Computed values

NbB2 [P6/mmm], H trapped at a vacancy of Nb
functional: PBEsol on rescaled r²SCAN geometries
remark: not checked against measurements; the real crystal is probably full of vacancies, unlike this ideal one
log10 of the vacancy-to-host-atom ratio at which half of the hydrogen is trapped at 100 °C: -16.5
log10 of the vacancy-to-host-atom ratio at which half of the hydrogen is trapped at 400 °C: -9.6
log10 of the vacancy-to-host-atom ratio at which half of the hydrogen is trapped at 800 °C: -6.5